HfLaNaO6Sn (No. 82) by PBE0@PBE → calculated energy gap 6.97 eV
NbO5Ta (No. 6) by DFT-LDA (remark: doubtful) → shortest center-to-vertex distance in the Ta coordination polyhedron 1.905 Å, longest center-to-vertex distance in the Ta coordination polyhedron 2.136 Å
La2LuO6Y (No. 6) by MACE-MPA-0 (machine-learned potential) → E_form -3.61 eV/atom
SeTeW (No. 186), (0001) biaxial strain, ε∥ = -2.25%, ε⊥ = 0 by HSE06 hybrid DFT → calculated smallest direct gap 1.766 eV